Q: What does HSE give for LiSr2AgTe2F2 (space group P-4m2)?
A: The E_form is -2.29 eV/atom.

Task: estimate the r²SCAN result for rhombohedral LuSScSe (space group #160).
Answer: crystallographic density Dx 6.84 g cm⁻³, energy above the convex hull of competing phases 17 meV atom⁻¹, cohesive energy (E_coh) 5.40 eV/atom and Fermi-level density of states 0.09 per eV per atom

Q: What does r2SCAN+rVV10 give for rhombohedral Ag5Cu3Pt8 (space group #166)?
A: The magnetic moment is 0.00 μB per atom.

Q: What does an estimate of Ce³⁺'s light (r2SCAN+U ΔSCF and a learned potential's force constants) give for monoclinic Ba2Ca2MgN6Si2 (space group #15)?
A: The estimated Stokes shift for trivalent cerium is 0.43 eV and the estimated bandwidth of each component of the Ce³⁺ emission doublet at 300 K is 274 meV.

Task: estimate the r²SCAN result for MgZr3N4 (space group Pm-3m) (wavelength: 633, thickness: 10).
Answer: a* -7, color coordinate b* 71, C*ab 71, solar-weighted absorptance of a planar surface 37 %, visible light transmission (VLT) at 10 nm film thickness 75 % and hyperbolic window width ΔE 0.00 eV

Task: estimate the HSE result for tetragonal Cr15LaO64PaSr15 (space group #81).
Answer: theoretical band gap 2.31 eV

Task: estimate the HSE result for orthorhombic CaF6KLa (space group #63).
Answer: theoretical smallest direct gap 9.17 eV

Task: estimate the r2SCAN+rVV10 result for orthorhombic Si4SrY3 (space group #63).
Answer: average energy of a set of vacancies 1.79 eV

Q: What does r²SCAN give for the (20-1) surface of TlPO3 (space group P21/c) (remark: perhaps lowered by a distortion)?
A: The surface energy is 0.26 J/m^2.

Q: What does r²SCAN give for orthorhombic Re5Sc3W (space group #74)?
A: The V/N is 17.4 Å3/atom.

Q: What does r²SCAN give for hexagonal N6Re3Ti (space group #193) (remark: the magnetic order is undecided)?
A: The maximum atomic magnetic moment μ_max is 0.22 μ_B, the saturation magnetisation μ_0M_s is 0.00 T, the magnitude of the spin polarization at the Fermi level is 0.00 % and the energy change from FM to the most stable non-FM ordering is -1 meV per magnetic atom.

Q: What does r²SCAN give for rhombohedral Hf3LiN4 (space group #166)?
A: The magnetic moment is 0.00 μB per atom.